- SiSn (space group R-3m): PBE+D3 average volume per atom 27.7 Å^3/atom